Calculated properties

rev-vdW-DF2 gives an ordered monolayer of the phosphonic acid C12H27O3P (R-PO(OH)2 → RPO3H* + H*, R = dodecyl, H* on a surface anion) on bare rutile SnO2(110) (remark: not checked against measurements; sensitive to the slab's thickness; a small difference, which magnifies errors; at one density or more, a proton has passed between the heads, so the equation gives their average form; at one density or more, protons moved, so the layer isn't quite the equation's product) a ΔE_rxn per additional molecule for a coverage change from 2.33 to 3.11 nm⁻² (exothermic if negative) of -3.0 eV.
r2SCAN+rVV10 on rev-vdW-DF2 geometries gives an ordered monolayer of the amine C18H39N (R-NH2 → RNH2*, R = octadecyl) on clean rhodium (111) surface (remark: not checked against measurements; a small difference, which magnifies errors) a ΔE_rxn per additional molecule for a coverage change from 4.02 to 4.60 nm⁻² (exothermic if negative) of -1.4 eV and a ΔE_rxn per additional molecule for a coverage change from 4.60 to 5.36 nm⁻² (exothermic if negative) of -1.3 eV.
rev-vdW-DF2 gives an ordered monolayer of the phosphonic acid C10H6F17O3P (R-PO(OH)2 → RPO3H* + H*, R = 1H,1H,2H,2H-perfluorodecyl, H* on a surface anion) on bare tetragonal SrTiO3(001), TiO2-ended (remark: not checked against measurements; a small difference, which magnifies errors) a ΔE_rxn per additional molecule for a coverage change from 1.65 to 2.20 nm⁻² (exothermic if negative) of -3.1 eV and a ΔE_rxn per additional molecule for a coverage change from 2.20 to 3.30 nm⁻² (exothermic if negative) of -3.9 eV.
r2SCAN+rVV10 on rev-vdW-DF2 geometries gives an ordered monolayer of the phosphonic acid C12H27O3P (R-PO(OH)2 → RPO3* + H2, R = dodecyl) on clean NiAl(110) (remark: not checked against measurements; a small difference, which magnifies errors; at one density or more, the molecules pull a cation off the surface, and may etch it) a ΔE_rxn per additional molecule for a coverage change from 3.46 to 4.33 nm⁻² (exothermic if negative) of 0.0 eV.
rev-vdW-DF2 gives an ordered monolayer of the carboxylic acid C12H24O3 (R-COOH → RCOO* + ½ H2, R = 11-hydroxyundecyl) on clean iridium (111) surface (remark: not checked against measurements; a thicker slab probably binds a little more strongly; a small difference, which magnifies errors) a ΔE_rxn per additional molecule for a coverage change from 3.93 to 4.49 nm⁻² (exothermic if negative) of -1.8 eV and a ΔE_rxn per additional molecule for a coverage change from 4.49 to 5.24 nm⁻² (exothermic if negative) of -1.2 eV.
r2SCAN+rVV10 on rev-vdW-DF2 geometries gives an ordered monolayer of the carboxylic acid C8H8O2 (R-COOH → RCOO* + ½ H2, R = benzyl) on bare Cu(100) (remark: not checked against measurements; a small difference, which magnifies errors) a ΔE_rxn per additional molecule for a coverage change from 3.94 to 4.51 nm⁻² (exothermic if negative) of -1.3 eV and a ΔE_rxn per additional molecule for a coverage change from 4.51 to 5.26 nm⁻² (exothermic if negative) of -0.4 eV.